{"formula": "YPt2Ge", "sg": "P63/mmc", "case": "Al substituting for Pt, 1 in 16", "xc": "rev-vdW-DF2", "density of states within about 0.4 eV of the Fermi level [states/eV per atom]": 0.413}
{"formula": "CsGaP", "sg": "Immm", "xc": "PBEsol", "remark": "without LO-TO splitting", "top optical phonon [cm-1]": 345}
{"formula": "InGa5Al2N8", "sg": "P-4m2", "case": "Si substituting for N (next to 1 Al and 3 Ga), 1 in 16", "xc": "PBEsol", "net spin moment of the cell [μB]": 0.934, "largest spin moment on one atom [μB]": 0.191}
{"formula": "In2B2PAs3", "sg": "Cm", "case": "(010) surface, 9.3 Å film", "xc": "HSE06", "theoretical band gap [eV]": 0.86}